Simulation summary

1. CaAg2Ge2 [I4/mmm, tetragonal]: HSE06 DOS within ~0.2 eV of EF 0.263 states/eV per atom
2. KAgCdS2 [P2/c, monoclinic]: SevenNet-l3i5 (machine-learned potential) (remark: without LO-TO splitting) highest Γ-point phonon frequency 322 cm-1
3. LaAuZn [P-6m2, hexagonal]: LAK atomic volume 24.8 Å³/atom
4. TiNbP2 [R3m], on the lattice of ScNbP2: SCAN DOS within ~0.2 eV of EF 0.737 states/eV per atom, Fermi velocity averaged over the Fermi surface 3.181 10⁵ m/s
5. Hf3TiSe5Te3 [P3m1]: PBEsol+DMFT calculated band gap Eg 0.00 eV
6. MgCdZn4Se2Te4 [C222], +1.2% shear strain between [100] and [010]: r2SCAN lowest zone-centre optic mode frequency (negative when imaginary) 43.10 cm-1, average ε∞ 6.883, n∞ (orientational average) 2.624
7. Al2CO [P-4m2, tetragonal], +2% biaxial strain parallel to (001): LDA calculated band gap Eg 1.32 eV
8. BaAg2Pb2 [I4/mmm]: r2SCAN DOS within ~0.2 eV of EF 0.370 states/eV per atom